Computed values

Calculations on the (100) surface of AuAsTe (space group C2/m) (17.2 Å film) with r2SCAN meta-GGA yield a DOS within ~0.2 eV of EF of 0.172 states/eV per atom.
Calculations on the (110) facet of PdMoV2 (space group P4/mmm) (6.5 Å slab) with DFT (PBEsol) yield an E_surf of 2.45 J/m².
With HSE06 hybrid DFT, we obtain for a neutral calcium-site vacancy (V_Ca) in Ag4LaMg2Ca (space group R-3m) (supercell size: 32 atoms, reference: pure elements) (remark: doubtful: it includes the strain energy of another functional's geometry) an E_form of 1.05 eV.
With DFT (PBEsol), we obtain for platinum on the gold site (Pt_Au) (next to 2 Au and 10 Ni) in Au3Ni13 (space group Amm2) (1 of 6 replaced) (remark: doubtful: the average over energy may be far from the value at the Fermi level itself, and can even change the other way) a spin polarization near EF of -62.88 %.